Calculated properties

tetragonal zircon BVO [I41/amd], +1.5% equibiaxial strain in (001) by GGA-PBEsol → softest optical mode frequency at q = 0 (negative if unstable) 69.54 cm-1